Simulation summary

| formula | symmetry | case | theory | remark | result |
|---|---|---|---|---|---|
| NiCu | C2/m | (100) surface plane, 8.1 Å film | PET-OMat-S (machine-learned potential) | - | surface energy 1.76 J/m² |
| TiAl | P-6m2 | W substituting for Ti, 1 in 18 | MACE-MPA-0 (machine-learned potential) | - | substitution energy 0.31 eV |
| Ni2GeSi | Pmm2 | - | PBEsol | without LO-TO splitting | highest zone-center phonon frequency 366 cm⁻¹ |
| Sn3GeSi8 | Cm | - | PBEsol | - | formation energy 0.12 eV per atom |
| RbYOS | Pmm2 | P_S center, 1 in 8 | MACE-MPA-0 (machine-learned potential) | - | substitution energy 2.61 eV |
| Ca2N | R-3m | - | r2SCAN | - | density of states within about 0.4 eV of the Fermi level 0.272 states/eV per atom |
| HfZrO3Te | Pmm2 | two-dimensional (2D) nanosheet, 1 layer | HSE06@PBE | doubtful | electron affinity 3.76 eV |
| CdZnPbO4 | Pmma | - | PBE | - | bulk modulus 115 GPa |
| MnSe | P-3m1 | neutral v_Se center, 36-atom cell, Se-rich | PBEsol | - | formation energy 3.14 eV |
| Cs4Sn3PbF12 | Im-3m | - | HSE06@PBE | - | theoretical band gap 2.48 eV |
| defect chalcopyrite ZnAl2Se4 | - | neutral v_Al center (site 1 of 2), 35-atom cell, from the pure elements | PBEsol | doubtful: it includes the strain energy of another functional's geometry | formation energy 5.08 eV |
| Ge2SbInS5 | P3m1 | two-dimensional (2D) nanosheet, 2 layers | LDA | doubtful | ionization potential 5.38 eV |
| Ti4CrMoN6 | C2/m | - | PBEsol | - | net magnetic moment 0.18 μB per atom |
| NaLi2Sc3N3Cl3 | Cm | - | PBE | - | theoretical band gap 3.51 eV |
| WSTe | P-6m2 | neutral S vacancy, 24-atom cell, from the pure elements | PBE | doubtful: it includes the strain energy of another functional's geometry | formation energy 3.43 eV |
| NbMoS2Se2 | P3m1 | - | LDA | doubtful: the average over energy may be far from the value at the Fermi level itself, and can even change the other way | density of states within about 0.4 eV of the Fermi level 0.385 states/eV per atom |
| PtLi2H2 | I4/mmm | - | PBEsol | - | volume 9.7 Å³ per atom |
| Ag2AlGaAs2I2 | C2 | (100) surface, 6.1 Å film | HSE06@PBE | - | theoretical smallest direct gap 2.108 eV |
| Cu3Al5 | Pmm2 | Ga_Al center (site 3 of 4), 10% Ga | PBE | - | lattice constant a 3.813 Å; lattice constant b 5.545 Å; lattice constant c 5.474 Å; mean distance from the doped site to its 12 nearest neighbours 2.748 Å; change in volume per atom 0.220 % |
| orthorhombic Ag3Sn | - | (100) surface plane, 7.2 Å film | PBEsol | - | work function 4.49 eV |
| Co | - | thin film exposing the (001) face, about 14 Å thick, with Ni for the outermost Co | PBEsol | - | work function 4.92 eV |
| Hf3Zr3Al2N2 | Amm2 | neutral Hf_Zr center (14-fold site), 30-atom cell, from the pure elements | MACE-MPA-0 (machine-learned potential) | - | formation energy 0.04 eV |
| TiSe | Pnma | (001) surface plane, 15.7 Å film | LDA | - | density of states within about 0.2 eV of the Fermi level 0.937 states/eV per atom |
| GeSc2SeTe3 | Imm2 | (100) surface plane, 14.5 Å film | optB86b-vdW | - | theoretical smallest direct gap 0.705 eV |
| GeSb2Se4 | R3m | sheet, 1 layer | r2SCAN | doubtful: it includes the strain energy of another functional's geometry | formation energy -0.21 eV per atom |
| WMoO6 | Pmn2_1 | two-dimensional (2D) nanosheet, 2 layers | rVV10 | - | hole mass (harmonic mean over directions) 1.222 m_e |
| VCrAs2 | Pmc21 | (010) surface, 6.2 Å film | LDA | - | surface energy 2.69 J/m² |
| tetragonal KHF2 | - | - | HSE06@PBE | - | theoretical band gap 9.41 eV |
| Cu2Al3 | - | thin film exposing the (0001) face, about 10 Å thick, with Ir for the outermost Al | PBEsol | - | mean distance to the nearest neighbour 2.421 Å; height between the outermost atoms 8.579 Å; distance from a replaced site to the nearest atom of the rest of the film 2.423 Å |
| Na2Au | I4/mcm | (100) surface plane, 14.8 Å film | PBE | - | surface energy 0.35 J/m² |
| AuHg3SO | Pmm2 | - | LDA | doubtful: it includes the strain energy of another functional's geometry | formation energy -0.09 eV per atom |
| Zr2InC MAX phase | - | neutral v_In center, 32-atom cell | PBEsol | - | mean outward shift of the defect site's first shell of neighbours -0.002 Å; largest shift of a host atom 0.029 Å |